First-principles data

DFT (PBEsol) predicts that As substituting for Co (As_Co) (6-fold site) in Co7Ti4Ge6 (Im-3m) (substituted fraction x = 1/14) has a density of states within about 0.4 eV of the Fermi level of 0.912 states/eV per atom and a largest spin moment on one atom of 0.002 μB.

r2SCAN meta-GGA gives CuNi6Pt (P4/mmm) a density of states within about 0.4 eV of the Fermi level of 1.050 states/eV per atom, a spin polarisation near the Fermi level of -68.85 % and a largest spin moment on one atom of 0.783 μB.

DFT-LDA predicts that Se substituting for S (Se_S) (site 3 of 3) in Sc6GeS5 (C2/m) (substituted fraction x = 1/20) has a density of states within about 0.4 eV of the Fermi level of 0.463 states/eV per atom.

HSE06 hybrid DFT gives InAu4Sc2Mg (R-3m) a density of states within about 0.4 eV of the Fermi level of 0.388 states/eV per atom.